First-principles data

monoclinic Na2ClF6 (P2_1/c, No. 14)
functional: r2SCAN
Cl NQCC (absolute value): 101 MHz
highest Cl NQR frequency: 50.3 MHz

Ni2MnGa (I4/mmm)
functional: r2SCAN
Mn NQCC (absolute value): 1.82 MHz
highest Mn NQR frequency: 0.546 MHz
electric field gradient Vzz at Ga: 0.83 ×10²¹ V/m²
quadrupole asymmetry parameter for gallium: 0.00
Ga NQCC (absolute value): 3.42 MHz
highest Ga NQR frequency: 1.71 MHz

monoclinic MnOsSb2O6 (P2_1/c, No. 14)
functional: r2SCAN+U
Sb NQCC (absolute value): 348 MHz
highest Sb NQR frequency: 99.9 MHz

tetragonal SrCu2GaAl (P4/nmm, No. 129)
functional: r2SCAN
Ga NQCC (absolute value): 15.4 MHz
highest Ga NQR frequency: 7.71 MHz
electric field gradient Vzz at Al: 0.38 ×10²¹ V/m²
quadrupole asymmetry parameter for aluminum: 0.00
Al NQCC (absolute value): 1.36 MHz
highest Al NQR frequency: 0.408 MHz

tetragonal Sr2Ag3ZnGe4 (P-4m2, No. 115)
functional: r2SCAN
Zn NQCC (absolute value): 3.94 MHz
highest Zn NQR frequency: 1.18 MHz

RbSrVSe4 (P21/m)
functional: r2SCAN+rVV10
Sr NQCC (absolute value): 27.6 MHz
highest Sr NQR frequency: 4.41 MHz
electric field gradient Vzz at V: -1.39 ×10²¹ V/m²
quadrupole asymmetry parameter for vanadium: 0.53
V NQCC (absolute value): 1.75 MHz
highest V NQR frequency: 0.363 MHz

C10H8N2S2 (C2221)
functional: r2SCAN+rVV10
S NQCC (absolute value): 42.7 MHz
highest S NQR frequency: 23.5 MHz

hexagonal LaNi3Ga2 (P6/mmm, No. 191)
functional: r2SCAN
Ni NQCC (absolute value): 4.18 MHz
highest Ni NQR frequency: 2.11 MHz
electric field gradient Vzz at Ga: -7.78 ×10²¹ V/m²
quadrupole asymmetry parameter for gallium: 0.00
Ga NQCC (absolute value): 32.1 MHz
highest Ga NQR frequency: 16.1 MHz

rhombohedral LaCu2Al (R-3m, No. 166)
functional: r2SCAN
Cu NQCC (absolute value): 36.8 MHz
highest Cu NQR frequency: 18.4 MHz
electric field gradient Vzz at Al: 1.87 ×10²¹ V/m²
quadrupole asymmetry parameter for aluminum: 0.00
Al NQCC (absolute value): 6.62 MHz
highest Al NQR frequency: 1.99 MHz

hexagonal Mo2N (P6_3/mmc, No. 194)
functional: r2SCAN
N NQCC (absolute value): 0.203 MHz
highest N NQR frequency: 0.152 MHz

IrPdB (P21/m)
functional: r2SCAN
B NQCC (absolute value): 0.546 MHz
highest B NQR frequency: 0.299 MHz

monoclinic Ca2MnTaO6 (P2_1/m, No. 11)
functional: r2SCAN+U
Ta NQCC (absolute value): 1541 MHz
highest Ta NQR frequency: 325 MHz

rhombohedral Ba2Pd6AsP (R-3m, No. 166)
functional: r2SCAN
As NQCC (absolute value): 30.4 MHz
highest As NQR frequency: 15.2 MHz
electric field gradient Vzz at P: 2.58 ×10²¹ V/m²
quadrupole asymmetry parameter for phosphorus: 0.00

tetragonal Y2RhZn (P4/mmm, No. 123)
functional: r2SCAN
Zn NQCC (absolute value): 4.15 MHz
highest Zn NQR frequency: 1.25 MHz

orthorhombic Zr2Co2Al (Cmmm, No. 65)
functional: r2SCAN
Co NQCC (absolute value): 70.3 MHz
highest Co NQR frequency: 14.4 MHz
electric field gradient Vzz at Al: -4.44 ×10²¹ V/m²
quadrupole asymmetry parameter for aluminum: 0.46
Al NQCC (absolute value): 15.7 MHz
highest Al NQR frequency: 4.55 MHz

tetragonal CsK2VSe4 (I-42m, No. 121)
functional: r2SCAN+rVV10
K NQCC (absolute value): 4.76 MHz
highest K NQR frequency: 2.38 MHz
electric field gradient Vzz at V: 0.64 ×10²¹ V/m²
quadrupole asymmetry parameter for vanadium: 0.00
V NQCC (absolute value): 0.808 MHz
highest V NQR frequency: 0.173 MHz

tetragonal CaCuAuGa2 (I-4m2, No. 119)
functional: r2SCAN
Cu NQCC (absolute value): 2.03 MHz
highest Cu NQR frequency: 1.01 MHz
electric field gradient Vzz at Ga: -1.28 ×10²¹ V/m²
quadrupole asymmetry parameter for gallium: 0.60
Ga NQCC (absolute value): 5.29 MHz
highest Ga NQR frequency: 2.80 MHz

triclinic SrMnNpO5 (P-1, No. 2)
functional: r2SCAN+U
Mn NQCC (absolute value): 37.7 MHz
highest Mn NQR frequency: 10.2 MHz

orthorhombic Cu2HfGe (Cmcm, No. 63)
functional: r2SCAN
Hf NQCC (absolute value): 429 MHz
highest Hf NQR frequency: 87.3 MHz
electric field gradient Vzz at Ge: 9.41 ×10²¹ V/m²
quadrupole asymmetry parameter for germanium: 0.49
Ge NQCC (absolute value): 44.6 MHz
highest Ge NQR frequency: 7.29 MHz

rhombohedral K3SbSe3S (R3c, No. 161)
functional: r2SCAN+rVV10
Sb NQCC (absolute value): 25.4 MHz
highest Sb NQR frequency: 7.61 MHz
electric field gradient Vzz at Se: 47.0 ×10²¹ V/m²
quadrupole asymmetry parameter for selenium: 0.03
electric field gradient Vzz at S: 20.1 ×10²¹ V/m²
quadrupole asymmetry parameter for sulfur: 0.00

orthorhombic Pd4InSb (Pnma, No. 62)
functional: r2SCAN
Sb NQCC (absolute value): 168 MHz
highest Sb NQR frequency: 47.3 MHz

InAlS2 (C2/m)
functional: r2SCAN+rVV10
Al NQCC (absolute value): 2.92 MHz
highest Al NQR frequency: 0.803 MHz

triclinic Rh3BSb (P-1, No. 2)
functional: r2SCAN
Sb NQCC (absolute value): 179 MHz
highest Sb NQR frequency: 53.1 MHz

orthorhombic Nb2MoCr (Imma, No. 74)
functional: r2SCAN
Cr NQCC (absolute value): 1.30 MHz
highest Cr NQR frequency: 0.651 MHz

HfTiCu2Sn4 (P4mm)
functional: r2SCAN
Ti NQCC (absolute value): 10.9 MHz
highest Ti NQR frequency: 2.33 MHz
electric field gradient Vzz at Cu: 0.21 ×10²¹ V/m²
quadrupole asymmetry parameter for copper: 0.20
Cu NQCC (absolute value): 1.11 MHz
highest Cu NQR frequency: 0.557 MHz

orthorhombic La5RuBi2 (Pnma, No. 62)
functional: r2SCAN+rVV10
Bi NQCC (absolute value): 127 MHz
highest Bi NQR frequency: 20.8 MHz

rhombohedral Ba2Pt6AlP (R-3m, No. 166)
functional: r2SCAN
Al NQCC (absolute value): 15.1 MHz
highest Al NQR frequency: 4.53 MHz
electric field gradient Vzz at P: 0.05 ×10²¹ V/m²
quadrupole asymmetry parameter for phosphorus: 0.00

C12H15NOS (P-1)
functional: r2SCAN+rVV10
N NQCC (absolute value): 3.14 MHz
highest N NQR frequency: 2.84 MHz
electric field gradient Vzz at S: -23.2 ×10²¹ V/m²
quadrupole asymmetry parameter for sulfur: 0.78
S NQCC (absolute value): 38.9 MHz
highest S NQR frequency: 21.3 MHz

orthorhombic CaLaRhCu (Amm2, No. 38)
functional: r2SCAN
La NQCC (absolute value): 16.4 MHz
highest La NQR frequency: 3.50 MHz
electric field gradient Vzz at Rh: -10.2 ×10²¹ V/m²
quadrupole asymmetry parameter for rhodium: 0.06
electric field gradient Vzz at Cu: 4.55 ×10²¹ V/m²
quadrupole asymmetry parameter for copper: 0.99

MgMnAl9 (P63/mmc)
functional: r2SCAN
Mn NQCC (absolute value): 22.6 MHz
highest Mn NQR frequency: 6.77 MHz

orthorhombic Zr2NbGe6 (C222, No. 21)
functional: r2SCAN
Nb NQCC (absolute value): 25.5 MHz
highest Nb NQR frequency: 4.25 MHz

tetragonal CoPtAl2 (P4/mmm, No. 123)
functional: r2SCAN
Al NQCC (absolute value): 0.234 MHz
highest Al NQR frequency: 0.070 MHz